We ran DFT-PBEsol on Fe substituting for Ir in Mg2IrInO6 in R3 (1 in 4) (remark: not the ground state; doubtful: the cell isn't fully relaxed) and found that its total spin moment per cell is 9 Bohr magnetons and its largest atomic spin magnetic moment is 2.157 Bohr magnetons.